Computed values

Within GGA-PBEsol, SiTe2 in I-42d (+1.6% uniaxial strain along [001], other dimensions held) is found to have a strain-induced change in total energy of 0.576 meV per atom and an axial stress under uniaxial loading (tensile positive) of 0.398 GPa.
Within HSE, AgInSn2 in P4/mmm (+6.75% shear strain between [100] and [001]) is found to have a lowest Γ-point phonon frequency excluding acoustic modes (imaginary reported as negative) of 24.55 cm-1.
Within SG4, SnTe2 (tin ditelluride) in R-3m is found to have a DOS within ~0.2 eV of EF of 0.659 states/eV per atom and an average band velocity magnitude at EF of 5.015 10⁵ m/s.
VGeO4 in I-4 (uniaxial [001] strain of -3%, laterally clamped) was studied in HSE (remark: without LO-TO splitting), where its highest-frequency Γ mode without LO–TO splitting equals 962 cm-1.
Within r²SCAN+D3(BJ), Al3GaInP5 in R3m is found to have a theoretical energy gap of 1.46 eV.
Ca2SrBaI8 in Immm was studied in GGA-PBEsol, where its formation energy equals -1.84 eV per atom.
AlGa4BN6 in R3 (-2% [0001] uniaxial strain) was studied in r²SCAN, where its V/N equals 10.0 Å3/atom.
Within HSE, In2TlCsBr4 in P2/m is found to have a theoretical energy gap of 2.81 eV.
HgZn3SeTe3 in R3m was studied in N12, where its formation energy equals -0.35 eV per atom.
InScO3 in Pmn21 was studied in vdW-DF2, where its average electron effective mass equals 0.30 m_e.
Within PET-OMAD-S (machine-learned potential), Al4CdCa in F-43m is found to have a V/N of 20.0 Å3/atom.
Within GGA-PBEsol, half-Heusler PdZrGe (remark: doubtful) is found to have a static dielectric constant κ of 22.6.